Computed values

| Compound | Space group | Case | Theory | Remark | Calculated bandgap energy [eV] |
|---|---|---|---|---|---|
| rhombohedral HgAsP(11-20) surface | R3m, rhombohedral | 7.0-Å-thick slab | DFT (PBEsol) | doubtful: the gap is so narrow that the bands may be crossed or inverted | 0.13 |